{"formula": "monoclinic Pb₆S₅", "sg": "C2/m", "xc": "HSE06", "computed Eg [eV]": 0.00}
{"formula": "orthorhombic ZnGeAsP(103) surface", "sg": "I2₁2₁2₁", "xc": "r2SCAN", "remark": "may be polar", "surface energy per unit area [J m⁻²]": 0.89}